Within HSE06, Mn on Ga's site next to interstitial N in wurtzite GaN in P63mc (charge +1, spin 2, about Cs symmetry, nucleus: Ga with 4 N at 1.94 to 1.97 Å, 3.16 Å from the atom with the most spin, mean of 2 alike) (remark: a state with opposed spins is lower; not HSE06's ground state; the sign means little, as η is near 1) is found to have a quadrupole coupling eQVzz/h of ⁶⁹Ga of 7.24 MHz and a field-gradient asymmetry η of 0.99.